Computed values

rhombohedral Cr3Ge2Mo3 in R32
functional: RPA@r2SCAN
E_mix (ref. Cr3Ge and Mo3Ge, both Pm-3n): 23.67 meV atom⁻¹